Calculated properties

As2Te3 (arsenic tritelluride) [#12], atomically thin sheet, thickness 1 layer; DFT-LDA; calculated lowest direct bandgap 0.798 eV [measured: bulk As2Te3 (C2/m): band gap = 1.0 eV (298 K)]
Ag7Au5In2Sn2 [I-42m]; DFT-LDA; enthalpy of formation -0.08 eV atom⁻¹
ZrHf2GeO8 [#10], Zr(Hf) (q = 0) defect, supercell size: 24 atoms; r2SCAN meta-GGA; average outward relaxation of the first-neighbor shell around the defect 0.019 angstrom; maximum change in position of a host atom 0.026 angstrom
InGaAl4N6 [Cm], C substituting for N (site 1 of 6), 1 in 24; DFT-LDA (remark: doubtful: it includes the strain energy of another functional's geometry); substitution energy E_sub 5.72 eV
TaN (tantalum nitride) [#194], (10-10) slab, slab thickness = 5.0 Å; DFT (PBE); electronic DOS in a window of about ±0.2 eV centered on the Fermi energy 0.546 states/eV per atom
Fe3Co2Pt [P4/mmm], (110) surface, 5.9 Å film; DFT-LDA; WF 4.92 eV
NiSi2 (nickel disilicide), slab model of the (111) surface, ~9 Å thick, outermost Si replaced by V; DFT (PBE); WF 3.92 eV
Zr2CN [#166]; PET-OMat-S (machine-learned potential); enthalpy of formation -1.42 eV atom⁻¹
BAs (boron arsenide) [#194], atomically thin sheet, 2-layer slab; rev-vdW-DF2; conduction band minimum below the vacuum level 4.87 eV
zinc-blende silicon carbide, Li(i) (q = 0) defect, supercell size: 54 atoms; r2SCANh; calculated widest DOS gap near the Fermi level E_F 1.999 eV; calculated E_LUMO − E_HOMO 0.000 eV [measured: undoped SiC (β, sphalerite, F-43m): band gap = 2.3 eV (298 K)]
Al2TiYO6 [#146], Pb(Al) defect (site 1 of 2), x_Pb = 25%; TASK; total magnetization of the cell 1 μ_B
ZrAl3 (zirconium trialuminide) [#12], Ta(Zr) defect, 1 out of 8; DFT (PBEsol); substitution energy E_sub 1.11 eV
Ti4CN [Cmmm], (100) surface, 14.1 Å film; DFT (PBEsol); WF 3.11 eV
Ta2YLaO8 [#5], H(i) (q = 0) defect, 24 atoms per supercell, pure elements as reference; DFT (PBE) (remark: doubtful: it includes the strain energy of another functional's geometry); formation energy E_f 2.08 eV
Mo3WS8 [#8], atomically thin sheet, thickness 1 layer; PBE+D3(BJ); enthalpy of formation -0.91 eV atom⁻¹
SnGeS2Se2 [Pm], sheet, 3 layers; PBE0@PBE; calculated bandgap energy 1.35 eV